Computed values

monoclinic RbBa2Pt8 [Cm] was studied in r2SCAN, where its Young's modulus equals 137 GPa.

Within r2SCAN, orthorhombic SrCuO2 is found to have a Young's modulus of 125 GPa.

Within r2SCAN, Sc6V24C25 [C2/m] is found to have a Young's modulus of 393 GPa.

triclinic PbBi30TcSe40S8 [P1] was studied in r2SCAN+rVV10, where its Young's modulus equals 43 GPa.

Within r2SCAN+rVV10, trigonal Sr2Ca5Zn2As2Se6 [P-3m1] is found to have a Young's modulus of 90 GPa.

Within r2SCAN, triclinic K8Sr8PbSn7HCl38F [P1] is found to have a Young's modulus of 31 GPa.

Within r2SCAN, columbite TiO2 is found to have a Young's modulus of 247 GPa. When TiO2 (rutile, P42/mnm) is measured, the Young's modulus is 283 GPa (ceramic).

Within r2SCAN+U, Ba4La2Fe3GaO12F2 [Pmma] is found to have a Young's modulus of 153 GPa.

Within r2SCAN, Co2SiP [P21/m] is found to have a Young's modulus of 341 GPa.

tetragonal Gd2YMg2Si3O11N [I-4] was studied in r2SCAN, where its Young's modulus equals 238 GPa.

monoclinic Mg2FeTi3N6 [C2/m] was studied in r2SCAN, where its Young's modulus equals 397 GPa.

Within r2SCAN+U, triclinic RbK6Mo3O13 [P-1] is found to have a Young's modulus of 30 GPa.